Relaxed structures from a DFT study of Zn on Si's site near the interface of amorphous SiO2 on amorphous InGaZnO4

They can include metastable forms and reference structures, such as a clean host or a free molecule. Learned potentials proposed many of the starting structures, and made any amorphous part.

A periodic cell (Ga40In40O300Si69Zn41, charge -1, net moment 1 μB), relaxed in HSE06:
490
Lattice="11 11 0 -11 11 0 0 0 26.3236" pbc="T T T"
O -4.091 4.559 0.014
Si -1.664 10.074 0.07
Si 9.322 10.081 0.08
O -4.1 15.552 0.074
O -3.354 9.97 0.161
O 7.635 9.974 0.188
O -1.201 11.54 0.379
O 9.775 11.553 0.374
O 6.736 12.904 0.407
O 4.668 14.77 0.533
O 1.56 18.502 0.519
Zn -2.13 2.158 0.564
Zn 0.452 5.818 0.585
O 1.551 7.526 0.553
O -4.227 12.901 0.606
Zn -2.115 13.136 0.608
O -6.317 14.753 0.648
Zn 0.43 16.803 0.553
O 2.199 2.503 0.736
Ga -4.695 11.146 0.74
Ga 6.288 11.167 0.716
O 2.172 13.526 0.703
O -8.8 10.46 0.825
O 2.182 10.489 0.818
In -5.592 5.808 0.901
In 5.405 5.814 0.936
O -1.468 17.07 0.946
O -1.462 6.063 0.978
O -4.346 7.47 1.091
O 6.653 7.476 1.129
O -0.997 9.046 1.161
O -0.99 20.058 1.162
In -2.384 7.609 1.858
Ga 0.917 8.72 1.94
In -2.372 18.61 1.854
Ga 0.933 19.715 1.917
Zn 3.019 3.874 1.987
Zn 3.001 14.888 1.962
O -1.931 3.218 2.164
O 1.056 4.738 2.193
In -9.075 12.009 2.199
In 1.921 12.026 2.191
O -1.925 14.22 2.193
O 1.05 15.743 2.178
O -4.96 10.737 2.491
O 6.041 10.782 2.475
O 4.321 5.428 2.698
Zn -6.394 9.373 2.75
Zn 4.606 9.39 2.742
O 4.327 16.407 2.662
Ga -0.299 3.605 2.858
O -8.279 8.458 2.853
O 2.721 8.477 2.864
Ga -0.294 14.613 2.872
O -0.027 7.485 3.104
O -10.246 10.252 3.112
O 0.749 10.264 3.117
O -0.03 18.484 3.084
O -5.014 13.829 3.236
O 5.996 13.832 3.187
O 0.445 1.998 3.304
O 0.459 13.009 3.319
O -7.489 10.933 3.375
O 3.512 10.947 3.368
Zn -3.149 13.486 3.442
O 3.128 13.544 3.431
Zn 7.862 13.49 3.437
O -7.877 13.532 3.455
O -2.836 8.545 3.646
O 8.166 8.551 3.639
Zn 3.659 7.002 3.772
Zn 7.414 10.3 3.842
Ga -5.459 15.508 3.81
Ga 5.549 15.502 3.791
Zn 3.665 17.981 3.758
O -3.987 5.601 3.919
Zn 0.805 5.9 3.901
Zn -3.588 10.294 3.862
O -3.989 16.601 3.929
Zn 0.804 16.907 3.892
In -5.965 12.188 4.04
In 5.043 12.201 4.021
Ga -8.77 9.848 4.168
Ga 2.232 9.866 4.172
O -2.451 11.842 4.235
O 8.552 11.845 4.224
O -5.863 8.2 4.293
O 5.143 8.223 4.287
O -0.641 4.513 4.497
O -0.634 15.526 4.504
In -0.368 0.621 4.644
In -0.368 11.621 4.646
Zn 6.843 7.395 4.842
In -1.057 8.161 4.78
In -1.055 19.161 4.768
Zn -4.158 7.389 4.851
O 2.414 17.128 4.937
O 2.412 6.134 4.952
Ga -8.45 13.194 5.181
Ga 2.55 13.198 5.16
O -4.826 10.882 5.284
O 6.181 10.895 5.271
In -2.588 4.935 5.368
O -9.279 11.554 5.405
O 1.728 11.556 5.399
In -2.587 15.938 5.373
O -6.246 15.572 5.472
O 4.755 15.572 5.454
O -3.704 14.172 5.618
O 7.289 14.168 5.594
O -8.386 9.008 5.718
O 2.608 9.015 5.721
O -0.471 9.844 5.714
O -0.475 20.842 5.705
O -2.418 6.947 5.819
O -2.416 17.953 5.816
O -6.762 12.86 5.917
O 4.243 12.872 5.898
Zn -5.933 9.309 5.997
Zn 5.075 9.319 5.991
O 0.18 7.016 6.11
O 0.18 18.017 6.101
O -0.905 1.86 6.302
O 1.861 3.552 6.27
Zn -0.136 3.651 6.335
Ga 3.145 4.974 6.302
In 7.918 12.252 6.348
O -0.895 12.859 6.305
O 1.863 14.552 6.252
Zn -0.133 14.654 6.338
Ga 3.143 15.97 6.287
In -3.073 12.257 6.361
Ga 1.882 7.524 6.527
Ga 1.881 18.523 6.524
Ga 5.645 14.528 6.742
Ga -5.351 14.529 6.756
O -4.76 7.959 6.985
O 6.236 7.96 6.982
O -1.558 4.787 7.282
In -9.002 10.481 7.262
In 1.991 10.483 7.262
O -1.554 15.792 7.284
O 2.978 17.369 7.45
O 2.986 6.379 7.458
Ga -0.99 6.621 7.513
O -2.827 10.524 7.468
O 8.171 10.526 7.463
Ga -0.991 17.626 7.506
Zn -0.963 9.827 7.596
O -6.762 10.146 7.572
O 4.244 10.156 7.564
Ga 4.493 11.978 7.647
O -4.881 12.837 7.608
O 6.119 12.843 7.601
Zn -0.964 20.829 7.585
O -4.419 4.913 7.682
Ga -6.506 11.967 7.66
O -4.418 15.919 7.692
Ga -3.47 8.862 7.918
Ga 7.529 8.861 7.908
O -7.015 14.887 7.901
O 3.985 14.885 7.898
O 1.579 8.621 8.191
O -8.269 12.257 8.192
O 2.731 12.261 8.172
O 1.573 19.617 8.183
Zn -0.653 1.653 8.337
O -1.781 8.125 8.254
Zn -0.649 12.654 8.344
O -1.782 19.129 8.252
Ga 2.379 3.021 8.449
Zn -5.294 6.629 8.398
Zn 5.706 6.633 8.406
O -10.695 10.98 8.444
O -2.52 13.235 8.442
O 8.474 13.235 8.446
O 0.305 10.98 8.458
Ga 2.383 14.019 8.454
Ga -3.042 4.035 8.603
Ga -3.043 15.032 8.608
O 0.545 3.254 8.74
O 0.551 14.258 8.735
O 0.362 6.158 8.786
O 0.36 17.163 8.783
In 2.289 6.971 9.408
Ga -4.204 12.491 9.398
Ga 6.796 12.496 9.398
In 2.288 17.97 9.402
O -6.653 7.634 9.489
O 4.352 7.644 9.506
O -4.146 9.122 9.625
O 6.846 9.136 9.612
Ga -0.224 4.679 9.665
In -6.246 9.611 9.735
In 4.746 9.626 9.714
O -5.982 11.708 9.673
O 5.018 11.721 9.672
Ga -0.221 15.682 9.659
Zn -6.182 15.079 9.828
Zn 4.814 15.083 9.823
O -2.057 4.9 9.924
O -4.385 14.308 9.926
O 6.611 14.312 9.929
O -2.052 15.889 9.928
Zn 0.911 9.645 10.004
Zn 0.899 20.639 9.987
O -7.896 14.02 10.243
O 3.103 14.015 10.25
O -4.698 6.144 10.432
O -4.696 17.145 10.437
O 3.494 5.559 10.562
O 3.494 16.556 10.569
O -8.162 10.113 10.727
O 2.853 10.122 10.738
O -3.342 11.721 10.815
O 7.651 11.737 10.833
In -2.663 9.708 10.941
In 8.331 9.718 10.918
O -0.697 10.345 10.887
O 10.292 10.358 10.856
In -7.874 12.114 10.972
In 3.14 12.118 11.007
O 1.39 7.99 11.104
O 1.376 18.988 11.092
Ga -3.063 5.846 11.222
Ga -3.066 16.822 11.228
O 0.526 4.974 11.328
Ga -6.217 6.732 11.312
Ga 4.784 6.73 11.318
O 0.527 15.965 11.326
O -1.233 2.511 11.445
Zn 2.362 4.284 11.516
O -1.232 13.488 11.457
Zn 2.362 15.284 11.525
O -2.015 7.274 11.69
O -2.016 18.25 11.69
In -3.257 13.62 11.83
In 7.743 13.659 11.817
Ga -0.417 0.9 11.864
Ga -0.415 11.884 11.897
O 1.278 1.59 11.982
O -6.236 8.498 12.021
O 1.283 12.582 12.006
O 4.753 8.485 12.066
O -5.276 13.471 12.32
In 0.138 6.906 12.367
O 5.729 13.499 12.357
In 0.127 17.902 12.36
Zn -0.429 3.842 12.63
O -3.398 4.634 12.571
Zn -0.442 14.835 12.622
O -3.397 15.606 12.572
In -8.309 8.912 12.71
In 2.711 8.894 12.734
O 7.574 9.492 12.829
O -3.417 9.498 12.858
O 4.577 5.697 13.049
O -7.396 12.094 13.028
O 3.616 12.134 13.067
O 4.569 16.713 13.074
O 2.459 4.16 13.441
O 2.209 6.844 13.395
O 9.923 11.041 13.424
O 2.192 17.851 13.379
Ga -5.242 9.187 13.517
Ga 5.758 9.193 13.538
O -1.064 11.028 13.467
Si -5.897 12.529 13.506
Si 5.124 12.54 13.544
O 2.467 15.167 13.456
Zn -2.491 18.896 13.535
Zn -2.484 7.895 13.551
O -0.746 5.502 13.671
O -0.587 8.376 13.728
O -9.64 10.125 13.733
O 1.388 10.116 13.733
O -5.08 11.132 13.683
O 5.935 11.135 13.678
O -0.747 16.49 13.666
O -0.601 19.383 13.71
Zn 7.912 11.208 13.794
Si 3.138 5.601 13.893
Zn -3.098 11.173 13.91
In -5.041 15.22 13.887
In 5.964 15.225 13.886
Si 3.122 16.621 13.897
In 1.932 2.055 13.989
O -2.77 13.09 14.019
In 1.921 13.068 14.004
O 8.239 13.111 14.021
O -0.128 2.681 14.143
O -0.136 13.68 14.148
Si -0.132 9.862 14.169
Si -0.164 20.875 14.154
O -4.351 7.734 14.381
O 6.664 7.755 14.395
O -6.929 9.146 14.458
O 4.096 9.21 14.527
O -5.965 13.566 14.712
O 5.115 13.548 14.775
Si -1.512 2.558 14.983
Si -1.525 13.544 14.98
Si -1.224 5.471 15.215
Si -1.234 16.454 15.206
O -2.35 6.646 15.418
O -2.336 17.644 15.417
O -4.631 5.287 15.522
O 3.483 5.586 15.462
O -4.611 16.297 15.509
O 3.414 16.631 15.487
O -1.872 4.035 15.555
Si -4 6.721 15.614
O -1.886 15.02 15.551
Si -3.985 17.73 15.622
O -0.525 10.021 15.75
O -0.627 21.035 15.716
Si -6.946 9.592 16.032
O -8.942 12.942 15.958
O 2.096 12.992 15.974
Si 4.067 9.679 16.094
O -1.264 1.558 16.22
O 0.037 5.753 16.16
O -5.543 10.361 16.226
O -1.273 12.528 16.203
O 0.034 16.712 16.153
O 5.398 10.575 16.294
O -3.044 10.675 16.347
O -8.23 10.461 16.417
O 2.754 10.508 16.506
O 7.912 10.789 16.485
Si -1.458 10.987 16.64
Si 9.522 11.024 16.668
Si 3.649 5.058 17.003
O -4.375 7.392 17.029
O 6.658 7.418 17.031
O -6.854 8.349 17.042
Si 3.576 16.103 17.016
O 4.215 8.453 17.113
Si -4.448 11.09 17.136
Si -8.48 11.932 17.094
Si 2.458 11.983 17.144
O -4.661 12.672 17.097
O -6.573 14.677 17.068
O 4.363 14.718 17.06
Si 6.518 11.188 17.256
O 6.294 12.783 17.396
O 2.124 4.932 17.554
Si 0.639 5.533 17.633
O 2.075 15.943 17.629
Si 0.579 16.56 17.65
O 4.5 6.09 17.911
Si -5.767 7.477 17.858
Si 5.268 7.487 17.872
O -7.123 12.312 17.872
Si -5.923 13.426 17.866
Si 4.94 13.514 17.938
O 3.77 12.404 18.014
O 4.457 17.071 17.978
O -1.117 10.809 18.197
O 9.951 10.796 18.195
O -9.633 11.809 18.227
O 1.249 11.9 18.214
O 0.653 6.996 18.324
O 0.638 18.057 18.267
O -0.343 4.563 18.483
O -0.451 15.681 18.542
O -4.468 10.518 18.653
O 6.478 10.55 18.739
Si -0.124 11.794 19.029
Si 0.009 0.683 19.055
O -0.931 13.182 19.17
O -0.735 2.089 19.311
O -5.292 8.11 19.278
O 5.741 8.094 19.306
O -5.38 13.78 19.289
O 5.332 14.084 19.408
O 2.654 19.17 19.593
Si 1.241 18.397 19.71
Si -0.507 3.606 19.772
Si 1.089 7.464 19.791
O 2.603 8.042 19.758
Si -5.103 9.639 19.847
Si -0.725 14.655 19.762
Si 5.851 9.61 19.887
O 3.125 4.713 20.303
O 0.133 8.644 20.337
O -6.618 10.019 20.302
O 4.326 9.988 20.29
O -10.705 10.986 20.474
O 0.176 11.238 20.509
O 3.082 14.847 20.504
O 1.5 17.021 20.497
O 0.237 19.351 20.539
Zn -6.246 14.664 20.628
O 0.828 3.632 20.67
O -1.773 4.094 20.687
O 0.576 14.589 20.707
Si 4.679 14.817 20.671
O -1.971 15.1 20.711
O 5.002 5.666 20.788
O 0.986 6.234 20.828
O 5.142 16.363 20.822
Si -7.614 8.883 20.855
Si 3.301 8.917 20.929
Si 1.773 4.849 21.143
Si 1.773 15.56 21.093
O -4.247 9.788 21.202
O 6.7 9.78 21.242
Si 0.564 9.887 21.284
Si 0.654 20.696 21.353
O 2.137 9.778 21.645
O -6.896 7.716 21.735
O -8.77 9.608 21.72
Si -5.996 6.412 22.04
O 4.014 7.895 21.971
O 5.043 14.018 22.023
Si 4.914 6.549 22.129
Si -2.099 3.961 22.259
Si -2.278 14.919 22.294
O -4.491 6.868 22.357
O 6.458 6.961 22.376
O -6.251 14.023 22.384
O 7.618 14.023 22.509
O -3.561 14.012 22.569
O 1.96 4.8 22.74
O -0.187 9.833 22.693
Si -4.248 10.355 22.744
O 1.895 15.76 22.687
O -0.136 20.748 22.739
O -2.096 8.026 22.814
Si 6.789 10.361 22.762
O -2.106 18.992 22.846
O -4.944 11.788 22.907
O 6.14 11.839 22.886
O -0.774 3.424 23.004
O -2.405 5.401 22.993
O 8.381 10.574 23.031
Si 6.188 13.437 22.987
O -0.922 14.39 23.009
O -2.519 16.378 23.04
O -2.67 10.589 23.082
Si -5.005 13.4 23.088
Si -3.13 6.856 23.182
Si -3.19 17.859 23.205
O 4.352 16.597 23.309
O 4.385 5.705 23.429
Si -1.572 9.462 23.383
Si -1.554 20.426 23.392
O -4.872 9.282 23.765
O 6.152 9.373 23.842
Si 2.966 5.092 23.942
Si 2.909 16.088 23.882
O 5.855 13.912 24.504
Si -0.395 3.464 24.578
Si -0.455 14.451 24.559
O -5.115 13.727 24.694
O 2.361 17.365 24.731
O 0.773 2.389 24.849
O 3.005 3.736 24.842
O 2.364 6.338 24.822
O -3.422 6.894 24.787
O 0.737 13.387 24.802
O 2.971 14.719 24.764
O -3.475 17.905 24.814
O -1.305 9.39 24.969
O -1.332 20.39 24.983
O -8.153 9.103 25.078
O 2.834 9.103 25.092
O -7.993 11.941 25.113
O 2.984 11.947 25.09
O -0.122 15.949 25.131
O -0.099 4.956 25.178
O -1.839 3.192 25.308
Si 2.288 2.392 25.437
Si 2.245 13.392 25.406
O -1.856 14.186 25.363
In -2.28 5.281 25.619
In -4.8 8.46 25.593
In 6.185 8.459 25.63
In -2.32 16.27 25.609
Si 2.756 7.602 25.747
Si 2.759 18.596 25.709
Si -7.802 10.5 25.876
Si 3.178 10.51 25.872
Si 5.984 14.227 26.082
O -6.691 7.29 26.183
O 4.307 7.322 26.242
Si -5 14.186 26.211
O -6.19 10.324 26.301
O 4.785 10.342 26.307

A periodic cell (Ga40In40O300Si69Zn41, charge -2), relaxed in HSE06:
490
Lattice="11 11 0 -11 11 0 0 0 26.3236" pbc="T T T"
O -3.387 9.929 0.125
Si -1.696 9.947 0.09
O 4.727 10.215 0.061
In -2.091 15.851 0.126
Si 9.512 10.291 0.233
O -4.12 15.487 0.188
O 7.863 9.972 0.345
O -1.151 11.381 0.43
O 6.717 12.805 0.364
O 4.675 14.686 0.509
O 1.675 18.459 0.52
Zn 0.375 5.748 0.608
O 1.355 7.538 0.577
O -4.26 12.841 0.559
Zn -2.149 12.897 0.559
O -6.39 14.72 0.596
Ga 6.354 11.022 0.656
Ga -4.74 11.091 0.722
Zn 8.813 13.184 0.671
O 2.174 13.502 0.686
O 2.118 2.45 0.758
O -8.862 10.386 0.82
O 2.124 10.483 0.813
Zn 0.502 16.9 0.785
In -5.61 5.73 0.851
In 5.337 5.802 0.867
O 6.437 7.565 0.927
O 9.879 11.668 0.912
O -1.529 5.987 0.97
O -0.761 20.036 1.007
O -4.379 7.403 1.085
O -1.1 8.925 1.211
In -2.483 18.746 1.241
O -1.325 17.041 1.604
Ga 1.056 19.788 1.829
In -2.459 7.476 1.934
Zn 2.966 3.854 1.971
Ga 0.795 8.665 1.997
O -1.915 14.242 2.003
Zn 3.012 14.839 1.965
O -1.97 3.295 2.24
O 1.028 4.725 2.215
In -9.11 11.99 2.229
In 1.884 12.012 2.177
O 1.139 15.694 2.281
O 6.016 10.772 2.432
O -4.939 10.703 2.485
Zn 4.567 9.363 2.609
O 4.341 16.382 2.644
O 4.257 5.397 2.651
O 2.646 8.427 2.845
O -8.129 8.489 2.799
Zn -6.342 9.362 2.764
Ga -0.307 14.631 2.835
Ga -0.317 3.598 2.912
O 0.697 10.221 3.134
O -10.194 10.299 3.105
O -0.109 7.417 3.151
O 8.212 8.573 3.228
O 0.369 12.98 3.234
O -5.029 13.771 3.197
O 5.976 13.818 3.192
O 0.357 18.609 3.175
O 3.489 10.897 3.328
Zn -3.151 13.524 3.316
O 0.485 2.044 3.416
O -7.487 10.944 3.389
O 3.094 13.486 3.419
O -7.869 13.545 3.464
Zn 7.84 13.498 3.485
Zn 3.629 6.976 3.736
O -2.871 8.517 3.681
Zn 7.462 10.278 3.711
Ga -5.542 15.441 3.749
O -4.034 16.465 3.722
Zn 3.676 17.971 3.744
Zn -3.556 10.301 3.847
Ga 5.562 15.498 3.786
O -3.971 5.602 3.93
Zn 0.793 5.879 3.948
Zn 0.826 16.892 3.909
In 5.04 12.139 3.968
Ga -8.745 9.796 4.143
Ga 2.221 9.823 4.139
In -5.969 12.17 4.066
Zn 6.895 7.376 4.23
O 5.141 8.202 4.171
O 8.542 11.84 4.199
O -2.466 11.902 4.165
O -5.855 8.188 4.35
O -0.683 15.503 4.471
In -1.105 19.11 4.516
In -0.381 0.59 4.631
O -0.635 4.512 4.555
In -0.388 11.622 4.622
In -1.089 8.152 4.819
Zn -4.168 7.377 4.909
O 2.411 6.123 4.97
O 2.446 17.124 4.96
O 6.232 10.843 5.213
Ga -8.496 13.166 5.164
Ga 2.556 13.174 5.163
O -4.783 10.886 5.29
In -2.655 16.005 5.298
In -2.58 4.924 5.392
O -9.314 11.528 5.441
O 1.7 11.547 5.375
O -6.265 15.537 5.445
O 4.766 15.555 5.45
O -2.589 18.038 5.495
O -3.72 14.208 5.615
O 7.306 14.155 5.592
O -0.658 20.784 5.575
O -8.419 8.984 5.713
O 2.57 8.997 5.705
O -0.574 9.871 5.712
O -2.427 6.928 5.873
Zn 5.187 9.253 5.949
O -6.81 12.815 5.921
O 4.254 12.827 5.855
Zn -5.918 9.31 6.011
O 0.171 7.028 6.14
O 0.117 18.004 6.056
O 1.851 14.537 6.243
O -0.941 1.821 6.309
O 1.851 3.525 6.297
Ga 3.143 4.95 6.309
In 7.894 12.184 6.305
In -3.092 12.274 6.319
O -0.916 12.863 6.282
Zn -0.178 14.668 6.277
Ga 3.156 15.95 6.299
Zn -0.153 3.606 6.373
Ga 1.888 7.507 6.538
Ga 1.843 18.476 6.471
Ga -5.34 14.546 6.747
Ga 5.673 14.523 6.729
O -4.746 7.97 7.021
O 6.171 7.989 7.113
In 2.002 10.47 7.235
O -1.6 15.855 7.218
O -1.561 4.779 7.317
In -8.991 10.453 7.267
O 2.975 6.352 7.477
Ga -1 6.626 7.537
O 4.256 10.147 7.509
O 8.155 10.541 7.539
O -2.849 10.576 7.518
O 2.933 17.347 7.456
Ga -0.921 17.611 7.536
Zn -0.983 20.778 7.464
Zn -0.98 9.858 7.605
O -6.762 10.143 7.57
Ga 4.499 11.966 7.604
O -4.891 12.845 7.588
O 6.125 12.836 7.573
O -4.413 4.912 7.683
Ga -6.52 11.974 7.664
O -4.447 15.931 7.708
Ga -3.467 8.894 7.942
Ga 7.519 8.857 7.934
O -7.02 14.864 7.893
O 3.982 14.864 7.876
O 2.738 12.253 8.136
O 1.596 8.621 8.201
O -8.283 12.227 8.243
O -1.796 19.087 8.181
O 1.544 19.586 8.167
Zn -0.688 1.597 8.331
O -1.778 8.15 8.271
Zn -0.657 12.657 8.309
Ga 2.359 3.004 8.43
Zn -5.256 6.638 8.428
Zn 5.691 6.638 8.438
O -10.736 10.918 8.397
O 0.316 10.989 8.439
O -2.519 13.267 8.423
Ga 2.366 14.004 8.427
O 8.466 13.236 8.477
Ga -3.035 4.035 8.611
Ga -3.046 15.059 8.581
O 0.522 3.225 8.741
O 0.537 14.25 8.73
O 0.349 6.154 8.811
O 0.372 17.132 8.812
In 2.281 6.964 9.425
Ga -4.186 12.498 9.366
Ga 6.805 12.5 9.379
In 2.296 17.974 9.394
O -6.651 7.639 9.493
O 4.326 7.652 9.556
In 4.749 9.629 9.649
O 5.024 11.721 9.643
Ga -0.227 4.658 9.673
O -4.146 9.126 9.65
O 6.856 9.135 9.657
In -6.244 9.618 9.741
O -5.97 11.711 9.664
Ga -0.219 15.652 9.691
Zn -6.19 15.072 9.815
Zn 4.795 15.071 9.798
O -2.06 4.892 9.949
O -4.384 14.312 9.916
O 6.59 14.317 9.924
O -2.051 15.895 9.915
Zn 0.927 9.657 9.988
Zn 0.864 20.623 9.959
O -7.912 14.025 10.235
O 3.086 14.009 10.23
O -4.68 6.176 10.434
O -4.694 17.162 10.458
O 3.506 5.552 10.576
O 3.51 16.548 10.566
O -8.167 10.113 10.726
O 2.864 10.13 10.729
O -3.325 11.736 10.796
In -2.648 9.725 10.939
In 8.323 9.773 10.932
O -0.682 10.36 10.882
O 10.294 10.382 10.868
O 7.631 11.768 10.852
In -7.888 12.117 10.951
In 3.16 12.12 11.003
O 1.387 8.007 11.11
O 1.37 18.992 11.089
Ga -3.053 5.864 11.232
Ga -3.059 16.831 11.226
O 0.534 4.973 11.332
Ga -6.212 6.735 11.312
Ga 4.782 6.746 11.336
O 0.536 15.961 11.344
O -1.232 2.521 11.467
Zn 2.371 4.284 11.527
O -1.217 13.503 11.463
Zn 2.373 15.279 11.524
O -2.003 7.291 11.695
O -1.996 18.241 11.706
In -3.252 13.636 11.801
In 7.739 13.687 11.806
Ga -0.41 0.914 11.886
Ga -0.401 11.895 11.897
O 1.283 1.603 11.999
O -6.236 8.502 12.026
O 1.298 12.585 12.013
O 4.745 8.489 12.11
O -5.265 13.483 12.315
In 0.141 6.918 12.366
O 5.735 13.507 12.376
In 0.13 17.911 12.371
Zn -0.415 3.847 12.642
O -3.408 4.654 12.575
Zn -0.434 14.842 12.646
O -3.383 15.61 12.57
In -8.31 8.927 12.707
In 2.713 8.915 12.738
O 7.577 9.518 12.845
O -3.409 9.508 12.854
O -7.391 12.104 13.013
O 4.575 5.706 13.072
O 3.63 12.135 13.067
O 4.574 16.725 13.078
O 2.205 6.859 13.39
O 9.931 11.053 13.446
O 2.198 17.86 13.381
O 2.46 4.176 13.46
Ga -5.236 9.194 13.515
O -1.055 11.036 13.467
Si -5.891 12.535 13.492
O 2.477 15.172 13.457
Zn -2.489 18.915 13.531
Zn -2.473 7.914 13.556
Ga 5.754 9.21 13.562
Si 5.129 12.551 13.563
O -0.761 5.516 13.66
O -0.579 8.387 13.746
O -5.075 11.138 13.669
O 5.942 11.151 13.731
O -0.723 16.497 13.687
O -0.599 19.395 13.73
O -9.634 10.129 13.756
O 1.394 10.129 13.76
Zn 7.919 11.235 13.798
Si 3.133 5.622 13.904
Zn -3.093 11.19 13.886
In -5.033 15.221 13.877
In 5.964 15.236 13.896
Si 3.127 16.628 13.899
In 1.95 2.065 14.003
O -2.762 13.097 14.015
In 1.931 13.065 14.009
O 8.246 13.135 14.032
O -0.116 2.691 14.162
Si -0.128 9.876 14.188
O -0.127 13.682 14.162
Si -0.161 20.885 14.18
O -4.333 7.75 14.39
O 6.666 7.759 14.385
O -6.916 9.162 14.464
O 4.092 9.25 14.558
O -5.959 13.566 14.703
O 5.104 13.566 14.788
Si -1.505 2.573 14.996
Si -1.524 13.55 14.984
Si -1.212 5.489 15.212
Si -1.233 16.459 15.219
O -2.335 6.661 15.442
O -2.339 17.647 15.414
O -4.617 5.302 15.526
O 3.443 5.649 15.483
O -1.895 15.027 15.546
O -4.622 16.303 15.502
O 3.42 16.636 15.489
O -1.853 4.054 15.567
Si -3.988 6.736 15.626
Si -3.986 17.733 15.61
O -0.625 21.053 15.743
O -0.532 10.043 15.767
Si -6.923 9.62 16.034
O -8.917 12.978 15.976
O 2.118 12.986 15.977
O 0.082 5.774 16.117
Si 4.06 9.678 16.137
O -1.273 1.573 16.235
O -5.523 10.39 16.229
O -1.272 12.549 16.216
O 0.018 16.707 16.186
O -8.192 10.509 16.417
O 5.406 10.539 16.379
O -3.039 10.699 16.401
O 2.759 10.514 16.583
O 7.923 10.783 16.567
Si -1.454 11.013 16.671
Si 9.53 11.043 16.705
Si 3.635 5.101 17.009
O -4.374 7.407 17.038
O 6.656 7.427 17.015
O -6.642 14.692 17.004
Si 3.579 16.113 17.023
O -6.846 8.384 17.054
O 4.185 8.401 17.1
Si -8.439 11.971 17.11
O -4.662 12.714 17.102
O 4.383 14.736 17.072
Si -4.451 11.131 17.16
Si 2.457 12.008 17.181
Si 6.525 11.17 17.335
O 6.294 12.77 17.432
O 2.133 5.049 17.64
Si 0.619 5.591 17.62
O 2.076 15.94 17.626
Si 0.582 16.562 17.678
Si -5.92 13.505 17.845
O 4.541 6.061 17.95
Si -5.765 7.503 17.87
Si 5.276 7.482 17.866
O -7.093 12.363 17.907
O 3.766 12.439 18.049
Si 4.952 13.531 17.958
O 4.453 17.098 17.976
O 9.985 10.848 18.228
O -1.101 10.857 18.227
O -9.587 11.818 18.238
O 1.234 11.985 18.241
O 0.519 7.051 18.312
O 0.677 18.069 18.264
O -0.362 4.578 18.414
O -0.441 15.708 18.6
O -4.506 10.574 18.682
O 6.487 10.553 18.828
Si 0.069 0.708 19.082
Si -0.138 11.871 19.066
O -0.989 13.235 19.214
O -5.341 14 19.203
O -5.285 8.146 19.285
O 5.736 8.08 19.291
O -0.618 2.135 19.367
O 5.365 14.125 19.415
Si -0.389 3.669 19.745
O 2.487 8.076 19.706
Si 1.238 18.399 19.727
O 2.679 19.128 19.652
Si 0.954 7.556 19.768
Si -0.742 14.699 19.838
Si 5.841 9.564 19.936
Si -5.117 9.672 19.874
O 0.043 8.773 20.299
O 4.301 9.944 20.284
O -6.635 10.023 20.342
O 3.069 14.909 20.364
O 1.048 3.802 20.485
O -10.647 11.006 20.493
O 1.424 17.021 20.53
O 0.227 19.377 20.51
O 0.181 11.333 20.552
Si 4.652 14.885 20.629
O -1.618 4.155 20.707
O 0.59 14.552 20.732
Zn -5.516 15.044 20.665
O 0.784 6.356 20.844
O -1.926 15.2 20.825
O 5.111 16.431 20.794
O 3.211 5.392 20.922
Si -7.612 8.874 20.908
Si 3.249 8.885 20.893
Si 1.778 15.553 21.066
O -4.247 9.83 21.22
Si 1.677 5.066 21.258
O 5.739 5.817 21.273
O 6.651 9.65 21.319
Si 0.545 9.956 21.293
Si 0.642 20.694 21.367
O 2.116 9.777 21.629
O -6.852 7.744 21.802
O -8.788 9.571 21.765
Si 4.34 6.191 21.865
O 3.935 7.793 21.872
O 4.94 14.139 22.026
Si -5.961 6.426 22.059
Si -2.072 3.97 22.24
O -6.049 14.054 22.199
O -4.429 6.832 22.332
O 7.537 14.187 22.387
Si -2.223 15.141 22.44
O 6.154 11.957 22.527
O 2.003 15.708 22.644
O -0.171 9.857 22.72
Si 6.767 10.472 22.727
O -3.421 14.101 22.709
O -0.184 20.747 22.715
O 1.549 4.803 22.843
O -2.06 8.016 22.794
Si -4.227 10.382 22.772
Si 6.149 13.507 22.878
O -0.849 3.272 23.021
O -2.3 5.405 23.021
O 8.36 10.702 22.96
O -4.846 11.844 22.951
O -2.645 10.565 23.124
Si -4.903 13.471 23.08
O -0.827 14.668 23.145
O -2.525 16.595 23.073
Si -3.078 6.839 23.174
O 4.422 16.6 23.338
O 4.01 5.641 23.384
Si -1.548 9.439 23.401
O -2.185 19.187 23.418
Si 9.446 9.661 23.531
O -4.88 9.301 23.77
Si 2.972 16.048 23.864
Si 2.644 5.064 23.994
O 6.047 9.851 24.002
Si -2.916 17.858 24.01
O 6.496 6.963 24.152
O 5.865 13.822 24.448
Si -0.499 3.294 24.605
O 0.783 13.32 24.744
O -5.171 13.78 24.674
Si -0.396 14.437 24.682
O 3.015 14.682 24.748
O 2.359 17.325 24.667
O 2.785 3.684 24.844
O -3.404 6.87 24.772
O 0.651 2.204 24.893
O 2.068 6.312 24.887
O -8.153 9.058 25.049
O -1.297 9.293 24.987
O 9.881 10.133 25.004
O 2.753 9.067 25.104
O -8.049 11.889 25.142
O 3.027 11.911 25.101
O -0.178 4.774 25.233
O -1.952 3.044 25.309
In 5.703 8.376 25.343
Si 2.272 13.362 25.392
O -1.815 14.03 25.4
Si 2.17 2.305 25.463
O -2.304 17.718 25.522
In -2.307 5.205 25.59
In -4.798 8.399 25.566
O 0 15.738 25.577
Si 2.794 18.536 25.646
Si 2.543 7.574 25.775
Si -7.842 10.439 25.879
Si 3.135 10.476 25.892
Si 5.977 14.131 26.033
O -6.645 7.214 26.071
Si -5.043 14.16 26.207
O -4.112 4.483 26.281
O 4.058 7.218 26.258
O -6.24 10.279 26.32
